Computed values

| Crystal | Space group | System | Method | Result | lab value |
|---|---|---|---|---|---|
| rhombohedral Ti4C3 | R-3m | - | PBE | density 4.249 g cm⁻³; mean nearest-neighbor separation 2.081 Å; cell length a 3.544 Å; lattice parameter c 24.53 Å; average first-shell bond length around the Ti site 2.068 Å | - |
| trigonal Nb3Ta3C2P4 | P-3m1 | - | r2SCAN | density 9.215 g cm⁻³; mean nearest-neighbor separation 2.385 Å; cell length a 3.365 Å; lattice parameter c 17.81 Å; mean distance between the phosphorus site and the 6 closest atoms 2.553 Å | - |
| Na4H3F | Pm-3m | -0.5% uniaxial strain along [110] | PBEsol | density 1.776 g cm⁻³; mean nearest-neighbor separation 2.368 Å; shortest H–neighbor distance in the first coordination shell 2.368 Å; distance from H to its farthest first-shell neighbor 2.375 Å; mean strain normal to the load axis 0.098 % | - |
| HfTi5N6 | P-6m2 | - | PBE | density 6.946 g cm⁻³; mean nearest-neighbor separation 2.149 Å; cell length a 2.984 Å; lattice parameter c 15.56 Å; mean distance between the titanium site and the 6 closest atoms 2.144 Å | - |
| monoclinic Mo3CrO12 | Pm | - | rev-vdW-DF2 | density 4.413 g cm⁻³; mean nearest-neighbor separation 1.740 Å; cell length a 3.945 Å; b 3.638 Å; lattice parameter c 13.94 Å; angle β between the conventional lattice vectors a and c 90.00 deg | - |
| rhombohedral AlGaN2 | R3m | - | PBEsol | density 4.741 g cm⁻³; mean nearest-neighbor separation 1.905 Å; cell length a 3.138 Å; lattice parameter c 15.37 Å; mean distance between the nitrogen site and the 4 closest atoms 1.922 Å | - |
| CaMg4Zr | P-6m2 | - | PBE | density 2.534 g cm⁻³; mean nearest-neighbor separation 3.020 Å; cell length a 6.023 Å; lattice parameter c 9.534 Å; mean distance between the zirconium site and the 16 closest atoms 3.513 Å | - |
| monoclinic GeSSe | Cc | - | PBEsol | density 4.032 g cm⁻³; mean nearest-neighbor separation 2.279 Å | GeSSe (β): density 3.6 g/cm³ (after shock compression) |
| cubic LuSe (lutetium monoselenide) | F-43m | - | PBEsol | density 7.207 g cm⁻³; mean nearest-neighbor separation 2.669 Å; cell length a 6.163 Å; shortest Lu–X distance (X any atom) 2.669 Å | - |
| orthorhombic PbAg2GeS4 | Fmm2 | - | PBEsol | density 5.571 g cm⁻³; mean nearest-neighbor separation 2.376 Å | - |
| trigonal PtZrRb4Br12 | P-3m1 | - | PBEsol | density 4.418 g cm⁻³; mean nearest-neighbor separation 2.771 Å; cell length a 7.349 Å; lattice parameter c 12.76 Å; mean distance between the zirconium site and the 6 closest atoms 2.612 Å | - |
| SnGeSe4 | P-1 | - | PBE+D3(BJ) | density 5.890 g cm⁻³; mean nearest-neighbor separation 2.616 Å; cell length a 7.467 Å; b 7.468 Å; lattice parameter c 12.41 Å | - |